DFT results

At the r2SCAN level, an O atom (bonded to 2 In and 1 Ga; 2.97 Å from the defect) at interstitial H (charge -1; as a hydroxyl; nearest metals Ga at 2.3 Å, Zn at 2.4 Å, In at 2.6 Å, Zn at 2.9 Å and In at 3.0 Å) in low-density a-InGaZnO4 (ρ = 4.75 g/cm³) (remark: such values missed their lab check; a learned potential made the glass; metals trap two of the electrons, and in HSE06 such forms are almost never as stable as charge +1) shows a ¹⁷O C_Q of 6.17 MHz and an EFG asymmetry parameter η of 0.34.